DFT results

Formula, Symmetry, Case, Functional, Calculated band gap [eV]
cesium rubidium potassium arsenide (CsRb3K2As2), "P3m1, #156", -, HSE06, 0.53
calcium mercury chloride (CaHgCl2), "R-3m, #166", applied [0001]–[11-20] shear of +3.38%, r²SCAN+SOC, 3.28